LAK on r²SCAN geometries predicts that a Ga atom (bonded to 5 O; 3.95 Å from the defect) at interstitial H (charge +1; as a hydroxyl; nearest metals Zn at 2.4 Å, In at 2.6 Å, In at 2.6 Å, Ga at 2.9 Å and Ga at 3.0 Å) in a-InGaZnO (In:Ga:Zn = 1:2:1) (remark: such values missed their lab check; a learned potential made the glass) has a C_Q (e²qQ/h) of ⁷¹Ga of -29.0 MHz. LAK on r²SCAN geometries gives a Ga atom (bonded to 4 O; 3.82 Å from the defect) at an O vacancy (charge 0; the missing O was bonded to 4 Ga; nearest metals Ga at 1.4 Å, Ga at 2.0 Å, Ga at 2.1 Å, Ga at 2.2 Å and Ga at 3.4 Å) in Ga2O3 in the amorphous state (remark: such values missed their lab check; a learned potential made the glass) a C_Q (e²qQ/h) of ⁷¹Ga of 23.3 MHz. r2SCAN meta-GGA gives a Ga atom (bonded to 4 O at 1.80 to 1.88 Å) (the lower in coupling of 2 such) in amorphous InGaO_x (In/Ga = 1/5) (pristine, quenched model 1) (remark: such values missed their lab check; a learned potential made the glass) a C_Q (e²qQ/h) of ⁷¹Ga of -16.5 MHz and a quadrupolar asymmetry parameter ηQ of 0.86. r2SCAN meta-GGA predicts that a Ga atom (bonded to 5 O; 3.92 Å from the defect) at an O vacancy holding one H (charge +1; as H on metal; the missing O was bonded to 3 In and 1 Ga; nearest metals Ga at 1.9 Å, In at 2.2 Å, In at 2.4 Å, In at 2.6 Å and Zn at 3.3 Å) in a-InGaZnO4 at a low density of 5.53 g/cm³ (remark: such values missed their lab check; a learned potential made the glass; includes a lasting rearrangement of the glass) has a C_Q (e²qQ/h) of ⁷¹Ga of 14.6 MHz and a quadrupolar asymmetry parameter ηQ of 0.63. LAK on r²SCAN geometries predicts that a Ga atom (with a share of the trapped electrons; neighbours O at 1.91, 1.98, 2.00 and 2.13 Å; nearest metal Ga at 2.67 Å; 1.66 Å from the defect) at an O vacancy (charge 0; the missing O was bonded to 1 In and 2 Ga; nearest metals Ga at 1.3 Å, Ga at 1.7 Å, In at 2.5 Å, Ga at 3.1 Å and Ga at 3.4 Å) in a-InGaZnO (In:Ga:Zn = 1:4:1) (remark: such values missed their lab check; a learned potential made the glass) has a C_Q (e²qQ/h) of ⁷¹Ga of -9.6 MHz and a quadrupolar asymmetry parameter ηQ of 0.85. r2SCAN meta-GGA gives a Ga atom (bonded to 4 O at 1.83 to 1.92 Å) in amorphous GaZnO_x (Ga/Zn = 2/1) (pristine, quenched model 2) (remark: such values missed their lab check; a learned potential made the glass) a C_Q (e²qQ/h) of ⁷¹Ga of 33.9 MHz and a quadrupolar asymmetry parameter ηQ of 0.50. r2SCAN meta-GGA gives a Ga atom (bonded to 4 O; to 5 O without the defect; 2.11 Å from the defect) at an O vacancy (charge +2; the missing O was bonded to 2 In, 1 Ga and 1 Zn; nearest metals Ga at 2.1 Å, In at 2.4 Å, In at 2.5 Å, Zn at 2.7 Å and In at 3.0 Å) in a-InGaZnO (In:Ga:Zn = 4:2:3) (remark: such values missed their lab check; a learned potential made the glass) a C_Q (e²qQ/h) of ⁷¹Ga of 18.2 MHz and a quadrupolar asymmetry parameter ηQ of 0.74. LAK on r²SCAN geometries gives a Ga atom (bonded to 4 O; 3.68 Å from the defect) at interstitial H (charge -1; as H on metal; nearest metals Ga at 1.5 Å, Ga at 2.0 Å, Ga at 3.2 Å, Zn at 3.3 Å and Ga at 3.6 Å) in amorphous GaZnO_x (Ga/Zn = 5/1) (remark: such values missed their lab check; a learned potential made the glass; usually not the lowest form at this charge; includes a lasting rearrangement of the glass) a C_Q (e²qQ/h) of ⁷¹Ga of 22.2 MHz. HSE06 on r²SCAN geometries gives a Ga atom (bonded to 4 O; 2.72 Å from the defect) at interstitial H (charge +1; as a hydroxyl; nearest metals Ga at 2.7 Å, In at 2.8 Å, In at 2.8 Å, In at 2.8 Å and Zn at 2.9 Å) in a-InGaZnO (In:Ga:Zn = 3:1:2) (remark: such values missed their lab check; a learned potential made the glass; includes a lasting rearrangement of the glass) a C_Q (e²qQ/h) of ⁷¹Ga of -14.6 MHz. LAK on r²SCAN geometries gives a Ga atom (bonded to 4 O; 2.97 Å from the defect) at interstitial H (charge -1; as H on metal; nearest metals Ga at 1.5 Å, Zn at 2.5 Å, In at 2.5 Å, Ga at 3.0 Å and Zn at 3.4 Å) in a-InGaZnO (In:Ga:Zn = 1:3:2) (remark: such values missed their lab check; a learned potential made the glass; usually not the lowest form at this charge) a C_Q (e²qQ/h) of ⁷¹Ga of -19.1 MHz. HSE06 on r²SCAN geometries gives a Ga atom (bonded to 4 O; 3.94 Å from the defect) at interstitial H (charge -1; as H on metal; nearest metals Ga at 1.6 Å, Ga at 2.4 Å, In at 2.4 Å, Zn at 2.5 Å and Zn at 3.2 Å) in a-InGaZnO (In:Ga:Zn = 1:1:2) (remark: such values missed their lab check; a learned potential made the glass; usually not the lowest form at this charge) a C_Q (e²qQ/h) of ⁷¹Ga of -13.8 MHz. r2SCAN meta-GGA gives a Ga atom (bonded to 5 O; 3.49 Å from the defect) at an O vacancy (charge 0; the missing O was bonded to 1 In and 2 Ga; nearest metals In at 1.4 Å, Ga at 2.0 Å, Ga at 2.5 Å, Zn at 3.5 Å and Ga at 3.5 Å) in a-InGaZnO (In:Ga:Zn = 2:3:1) (remark: such values missed their lab check; a learned potential made the glass) a C_Q (e²qQ/h) of ⁷¹Ga of -20.8 MHz and a quadrupolar asymmetry parameter ηQ of 0.40. HSE06 on r²SCAN geometries predicts that a Ga atom (neighbours O at 1.88, 1.94, 1.94, 1.97 and 1.98 Å; nearest metal In at 3.01 Å; 3.2 Å from the defect) at interstitial H (charge +1; as a hydroxyl; nearest metals Ga at 2.3 Å, In at 2.5 Å, Ga at 2.7 Å, Ga at 2.8 Å and In at 3.1 Å) in amorphous InGaO_x (In/Ga = 1/2) (remark: such values missed their lab check; a learned potential made the glass) has a C_Q (e²qQ/h) of ⁷¹Ga of 22.9 MHz and a quadrupolar asymmetry parameter ηQ of 0.72. r2SCAN meta-GGA predicts that a Ga atom (neighbours O at 1.78, 1.84 and 1.89 Å; H at 1.71 Å; nearest metal Zn at 2.98 Å; 1.71 Å from the defect) at an O vacancy holding one H (charge -1; as H on metal; the missing O was bonded to 1 In and 2 Ga; nearest metals Ga at 1.9 Å, In at 2.0 Å, Ga at 2.7 Å, Zn at 3.1 Å and Zn at 3.3 Å) in a-InGaZnO (In:Ga:Zn = 2:1:1) (remark: such values missed their lab check; a learned potential made the glass; it may ionize in a larger cell; metals trap two of the electrons, and in HSE06 such forms are almost never as stable as charge +1) has a C_Q (e²qQ/h) of ⁷¹Ga of -23.3 MHz and a quadrupolar asymmetry parameter ηQ of 0.54.